Calculated properties

HSE run on wurtzite GaP (P63mc, hexagonal), copper-for-gallium substitution, 1 of 18 replaced (remark: doubtful: it includes the strain energy of another functional's geometry) finished: substitution energy = 2.73 eV
MS1 run on BiNiF5 (C2/c, monoclinic) (remark: not the ground state) finished: largest spin moment on one atom = 1.785 μB
GGA-PBEsol run on Au3SbBi2(1 0 0) surface (Cmcm, orthorhombic), 13.6 Å thin film finished: density of states within about 0.2 eV of the Fermi level = 0.435 states/eV per atom
r²SCAN run on Hf2Ni9As (P4/mmm), Bi substituting for As, 1 in 4 finished: density of states within about 0.4 eV of the Fermi level = 0.427 states/eV per atom
GGA-PBEsol run on Zr2ScMg(1 1 0) surface (P4mm, tetragonal), 6.7 Å thin film finished: surface energy = 1.41 J/m2
LDA run on Sn2Ti6ZrSi2 (R3m, rhombohedral) (remark: doubtful: it includes the strain energy of another functional's geometry) finished: formation energy = -0.53 eV/atom
r²SCAN run on ZnRu2La2 (C2/m, monoclinic), neutral interstitial zinc, cell size N_atoms = 30 finished: density of states within about 0.4 eV of the Fermi level = 0.614 states/eV per atom
rMS-RPBEl run on GaIn7P4As4 (Pmm2, orthorhombic), neutral antisite phosphorus on the arsenic sublattice (next to 4 In), 32-atom host supercell, chemical potentials taken from the elemental phases (remark: doubtful: it includes the strain energy of another functional's geometry) finished: formation energy = -0.02 eV
r²SCAN run on HgPbBaO2Br2 (Cm, monoclinic), lithium-for-mercury substitution, 1 of 4 replaced finished: net spin moment of the cell = 1 μB, largest spin moment on one atom = 0.207 μB
HSE12s run on In2Ba2O5 (Pmm2, orthorhombic), neutral indium vacancy (6-fold site), cell size N_atoms = 36 finished: computed gap between filled and empty levels = 0.858 eV, net spin moment of the cell = 3 μB, largest spin moment on one atom = 0.796 μB
HSE12s run on InCdIrSr2 (Cm, monoclinic) finished: computed band gap = 0.00 eV
WC run on V4SiSb2(1 0 1) surface (I4/mcm, tetragonal), 4.2 Å thin film finished: work function = 4.47 eV
vdW-DF-C09 run on Zr2Ti3RuN6 (C2/m), (010) surface, 4.6 Å film finished: density of states within about 0.2 eV of the Fermi level = 0.819 states/eV per atom
HSE run on TcRb2CsO4 (I-42m, tetragonal) (remark: doubtful: the cell and its end members may not have kept one structure) finished: energy of mixing from Cs3TcO4 and Rb3TcO4 in the I-42m structure = -9.068 meV/atom
N12-SX run on HgBaKSb(1 1 0) surface (F-43m, cubic), 11.6 Å thin film finished: computed band gap = 1.20 eV
AM05 run on PdLaMgSi2 (I-4m2, tetragonal), neutral hydrogen interstitial defect, cell size N_atoms = 25 finished: density of states within about 0.4 eV of the Fermi level = 0.258 states/eV per atom